formula	space group	case	theory	remark	result
SrPtAs	P6_3/mmc, No. 194	(11-20) facet, d_slab = 6.5 Å	revPBE	doubtful	DOS within ~0.4 eV of EF 0.889 states/eV per atom
ZrTiN2	R-3m, No. 166	substitutional vanadium impurity at the Ti site, doped with 25% vanadium	optB88-vdW	-	DOS within ~0.4 eV of EF 0.395 states/eV per atom; spin polarization near EF 0.76 %; largest local spin magnetic moment μ_spin 1.085 Bohr magnetons
cubic potassium borohydride	F-43m, No. 216	(110) facet, d_slab = 7.1 Å	HSE06+D3(BJ)	-	IP 7.27 eV
WMoTe4	-	sheet	DFT-PBEsol	-	work function φ 4.57 eV
Y3In2Ga3N8	Cm, No. 8	-	DFT-PBEsol	-	volume 12.2 Å³ per atom
SnGeSb4Se8	Cm, No. 8	sheet, 2-layer-thick film	PBE+D3(BJ)	-	calculated band gap 0.00 eV
AlIn3O6	R3	-	mBJ	doubtful	reciprocal of the direction-averaged inverse hole effective mass 3.342 m0
PtRu2GaAl2	Cmmm, No. 65	-	r²SCAN+rVV10+SOC	doubtful: it includes the strain energy of another functional's geometry	enthalpy of formation -0.77 eV/atom